Simulation summary

According to r²SCAN-D4//ωB97X-D3(BJ), the gas-phase dissociative electron attachment e⁻ + Al(SiMe3)Cl2 → Al(SiMe3)Cl + Cl⁻ (remark: not checked against measurements) has a thermodynamic threshold energy at 0 K of 1.37 eV.
According to rev-vdW-DF2, a 5-layer stack of MoS2 in AbA CaC AbA BaB AbA stacking (atomic planes listed from the bottom, A/B/C for anions and a/b/c for cations) (remark: not checked against measurements) has a V_2 − V_1 (mean electrostatic potential at each layer's atoms, layers numbered from the bottom) of 70.3 mV, a V_3 − V_2 (mean electrostatic potential at each layer's atoms, layers numbered from the bottom) of -62.1 mV, a V_4 − V_3 (mean electrostatic potential at each layer's atoms, layers numbered from the bottom) of -1.6 mV and a V_5 − V_4 (mean electrostatic potential at each layer's atoms, layers numbered from the bottom) of -8.7 mV.
According to r²SCAN+rVV10, a 2-atom Mn cluster on bare GaN(10-10) (lowest form found, unreacted with the surface) (remark: this method missed its lab check) has a binding energy per atom relative to isolated adatoms (positive = bound) of 0.08 eV, a binding energy of one atom to the rest of the adsorbed cluster, relative to an isolated adatom (positive if bound) of 0.16 eV and a cluster binding energy per atom with respect to atoms in vacuum (> 0 if bound) of 2.59 eV.
According to r²SCAN+rVV10//rev-vdW-DF2, the decomposition of adsorbed W(N(CH₃)₂)2 to adsorbed W(N(CH₃)₂) and adsorbed N(CH₃)₂ on the (110) surface of tungsten (remark: the same calculation in rev-vdW-DF2 missed its lab check) has a transition-state energy relative to the adsorbed reactant of 1.35 eV.
At the r²SCAN on HSE06 geometries level, the complex formed by substitutional Zn and substitutional Zn in diamond cubic elemental silicon (charge -1, spin 1/2, about C2h symmetry, nucleus: Si with 3 Si at 2.33 to 2.36 Å and 1 Zn at 2.38 Å, with the most spin, mean of 4 alike) (remark: probably depends on the cell's size) shows a Voronoi atomic spin population ρ of 0.082 electrons.
According to ωB97X-D3(BJ), the product complex of the gas-phase reaction Si(CH3)2(N(CH3)2)2 + Si(O)(OSiH3)3 → Si(CH2)(CH3)(N(CH3)2)2 + Si(OH)(OSiH3)3 (doublet; second reactant: a molecular model of a non-bridging oxygen, which is an Si-O radical; surface modeled: silica) has a S_rel (298 K, 1 bar, separated reactants as zero) of -218.5 J/(mol K), a Hirshfeld fragment charge (first reactant) of 0.31 e and a spin density summed over the first reactant's atoms of 0.97.
At the r²SCAN level, a Ga atom (bonded to 5 O; to 4 O without the defect; 3.27 Å from the defect) at an O vacancy (charge +2; the missing O was bonded to 2 In, 1 Ga and 1 Zn; nearest metals In at 2.1 Å, In at 2.3 Å, Ga at 2.4 Å, Zn at 2.9 Å and Ga at 3.3 Å) in amorphous InGaZnO_x (In/Ga/Zn molar ratio 3/1/2) (remark: not checked against measurements; a learned potential made the glass; includes a lasting rearrangement of the glass; without the cell's charged background, about 0.2 eV higher per unit of positive charge; with the core hole its sign may differ) shows a Ga 1s BE shift (initial state only) vs. mean Ga BE of the defect-free film of 0.43 eV and an initial-state contribution to the Ga 1s binding energy shift, referenced to the same atom with no defect present of 0.07 eV.
According to DD-PBE0 on HSE06 geometries, the complex formed by Ge at the In position and interstitial F in c-diindium trioxide (+1 charge state, spin-1/2, at the In site with 6 O neighbors at an average distance of 2.18 Å, near-C1 symmetry) (remark: a lower, rearranged state exists) has a N↑ − N↓ summed over all F atoms of 0.05 electrons, a N↑ − N↓ summed over all Ge atoms of -0.01 electrons, a N↑ − N↓ summed over all In atoms of -0.01 electrons and a N↑ − N↓ summed over all O atoms of 0.97 electrons.